Calculated properties

Calculations on Mg3Hf2ZrNi3 (space group Amm2) with SevenNet-0 (machine-learned potential) yield an E_f of -0.22 eV per atom.
With PBEsol, we obtain for In substituting for Ta in Ta2AlC MAX phase (space group P63/mmc) (1 in 16) a ΔE_sub of 3.67 eV.
Calculations on the In2TiO3(100) surface (space group Pnma) (17.9 Å thin film) with HLE17 yield a VBM depth below vacuum of 5.35 eV.
Calculations on BaSrGeS4 (space group P2_1/m) with PBEsol yield a median of the energy distribution of optical transitions of 6.114 eV.